{"compound": "SnSi7C3Ge5", "space_group": "R3m", "method": "GGA-PBEsol", "C33 [GPa]": 238.7, "C44 [GPa]": 55.14, "polycrystalline Poisson's ratio ν (Hill average)": 0.254, "Vickers hardness predicted by an empirical model [GPa]": 8.465, "aggregate compressional wave velocity V_P [km s⁻¹]": 6.345, "transverse sound velocity v_t of the polycrystalline aggregate [km s⁻¹]": 3.644}
{"compound": "Cd3SSnTe3", "space_group": "P3m1, no. 156", "method": "SevenNet-l3i5 (machine-learned potential)", "volume [Å³/atom]": 35.5}
{"compound": "Zr8W", "space_group": "I4/mmm", "method": "HSEsol", "volume [Å³/atom]": 21.7}
{"compound": "Cu2InGa4", "space_group": "C2/m", "system": "-3% biaxial strain in the (100) plane", "method": "GGA-PBEsol", "volume [Å³/atom]": 16.5}
{"compound": "Bi2CdS4", "space_group": "R-3m, no. 166", "system": "uniaxial [1-100] strain of -0.75%", "method": "r2SCAN+D3(BJ)", "conduction-band effective mass [m_e]": 0.24}
{"compound": "FeHf2Zn", "space_group": "P4/mmm, no. 123", "method": "PET-OMat-S (machine-learned potential)", "incompressibility [GPa]": 120}
{"compound": "AsLiSr", "space_group": "P6_3/mmc, no. 194", "method": "optPBE-vdW", "polycrystalline shear modulus in the Voigt-Reuss-Hill approximation [GPa]": 34.06, "Hill Young's modulus E_H [GPa]": 79.92, "C11 [GPa]": 94.72, "C12 [GPa]": 17.09, "C13 [GPa]": 21.04}
{"compound": "AlCo2GaTa8", "space_group": "P422, no. 89", "system": "-1% isotropic strain within the (001) plane", "method": "HISS", "calculated energy band gap [eV]": 0.00}
{"compound": "TiNb", "space_group": "Pmm2", "method": "HISS", "remark": "doubtful: it relaxed to a cell whose proportions differ from the given one's by over 8%", "DOS near E_F (about ±0.2 eV) [states/eV per atom]": 0.880}
{"compound": "NbPt4S6Se4", "space_group": "P3m1, no. 156", "method": "HSE", "remark": "doubtful: it includes the strain energy of another functional's geometry", "ΔE_f [eV/atom]": -0.54}
{"compound": "F6GaRu", "space_group": "R-3, no. 148", "method": "SevenNet-l3i5 (machine-learned potential)", "incompressibility [GPa]": 37}
{"compound": "CdPb3SnTe5", "space_group": "R3m, no. 160", "system": "R3m-ordered, unlike-pair fraction 21%", "method": "GGA-PBEsol", "volume [Å³/atom]": 31.6}
{"compound": "P4SSc6Se", "space_group": "C2, no. 5", "method": "GGA-PBEsol", "DOS near E_F (about ±0.4 eV) [states/eV per atom]": 0.298}
{"compound": "orthorhombic barium metasilicate", "method": "r²SCAN", "conduction-band effective mass [m_e]": 0.44}
{"compound": "La4Ni3O10Pt", "space_group": "P-1, no. 2", "system": "-3% (001) biaxial strain, out-of-plane dimension fixed", "method": "HSE", "average nearest-neighbor distance [Å]": 2.012, "shortest bond length from Ni to its first coordination sphere [Å]": 1.815, "longest Ni–neighbour distance in the first coordination sphere [Å]": 2.081}
{"compound": "FePd3", "space_group": "I4/mmm", "method": "r²SCAN", "net magnetic moment μ [μB/atom]": 1.04, "expt.": "FePd3 (Cu3Au type, Pm-3m): saturation moment per atom = 1.1 μB (atomically ordered, low temperature)"}
{"compound": "AsMgRb", "space_group": "P4/nmm, no. 129", "method": "GGA-PBEsol", "remark": "without LO-TO splitting", "highest phonon wavenumber at q = 0 (without LO–TO splitting) [cm^-1]": 288}
{"compound": "In3GaP3Sb", "space_group": "Cm", "system": "+1.5% uniaxial strain along [010]", "method": "GGA-PBEsol", "calculated energy band gap [eV]": 0.00}
{"compound": "AgCu5P", "space_group": "P4/mmm, no. 123", "method": "vdW-DF2", "ΔE_f [eV/atom]": 0.08}
{"compound": "Fe2Ni3PdRe4", "space_group": "P4mm, no. 99", "method": "MACE-MPA-0 (machine-learned potential)", "ΔE_f [eV/atom]": 0.15}
{"compound": "CdBr2 (cadmium(II) bromide)", "system": "ultrathin sheet", "method": "HSE06@PBE", "calculated energy band gap [eV]": 4.40}
{"compound": "Hf3Se8Ti", "system": "ultrathin sheet", "method": "HSE", "calculated energy band gap [eV]": 0.93}
{"compound": "Hg2Mg5S4Se3", "space_group": "R3m, no. 160", "system": "+3% isotropic strain within the (11-20) plane", "method": "PET-MAD-S 1.6+D3(BJ) (machine-learned potential)", "volume [Å³/atom]": 25.5}
{"compound": "GaY4Zn3", "space_group": "R-3m, no. 166", "system": "at 1 GPa", "method": "GGA-PBEsol", "volume [Å³/atom]": 21.6}
{"compound": "Br6HfHg3Se2", "space_group": "P2_1/c, no. 14", "method": "r²SCAN", "ΔE_f [eV/atom]": -1.03}
{"compound": "MnAl (manganese aluminum)", "space_group": "Pm-3m, no. 221", "system": "uniaxial [111] strain of -0.75%", "method": "TM", "volume [Å³/atom]": 12.4}
{"compound": "AuIn4Ni2", "space_group": "R-3m, no. 166", "method": "r²SCAN", "incompressibility [GPa]": 92}
{"compound": "O6PdSr2Zr", "space_group": "Fm-3m, no. 225", "method": "MACE-MPA-0 (machine-learned potential)", "volume [Å³/atom]": 13.6}
{"compound": "Br6CaLi2Mg", "space_group": "R3, no. 146", "system": "keeping the Li2CaMgCl6 lattice", "method": "GGA-PBEsol", "C33 [GPa]": 79.70, "C44 [GPa]": 22.89, "polycrystalline Poisson's ratio ν (Hill average)": 0.358, "aggregate compressional wave velocity V_P [km s⁻¹]": 4.418, "transverse sound velocity v_t of the polycrystalline aggregate [km s⁻¹]": 2.078, "elastic-constant Debye temperature T_D [K]": 252.1}
{"compound": "CF4 (tetrafluoromethane)", "space_group": "C2/c, no. 15", "system": "at 8 GPa", "method": "PET-OMAD-S+D3(BJ) (machine-learned potential)", "remark": "without LO-TO splitting", "highest phonon wavenumber at q = 0 (without LO–TO splitting) [cm^-1]": 1293}
{"compound": "beta-lead(IV) oxide", "system": "+3% isotropic strain within the (001) plane", "method": "HSE", "calculated energy band gap [eV]": 0.39, "expt.": "unstrained PbO2 (β, P42/mnm): optical gap = 1.7 eV"}
{"compound": "Ag4GeS8TiZn2", "space_group": "C2, no. 5", "method": "SevenNet-0 (machine-learned potential)", "remark": "without LO-TO splitting", "highest phonon wavenumber at q = 0 (without LO–TO splitting) [cm^-1]": 382}